Simulation summary

## PtCoB$_{2}$ (No. 119)
WC results
calculated band gap: 0.00 eV

## GaAl$_{3}$As$_{4}$ (No. 38)
PBEsol results
average volume per atom: 23.0 Å^3/atom